monoclinic HfO2 [P21/c], Lu on Hf's site next to Nb on Hf's site, in its lowest form at each charge | DFT-r2SCAN (remark: its two charges lie on unlike sites or axes; not checked against measurements) | charge-state transition level (1−/0) referenced to the VBM: 3.40 eV | pressure coefficient of the energy separation from the VBM up to the (0/-1) level: 19 meV/GPa | d(E_C − E_T)/dp, 0/-1 level: -13 meV/GPa
an extra Ru atom in amorphous GeSe, mean over cells' lowest sites | DFT-r2SCAN (remark: not checked against measurements; a learned potential made the glass; charge or spin leaves the guest in some cells; an electronic state is unsure) | charge-state transition level (1−/0) referenced to the VBM: 0.68 eV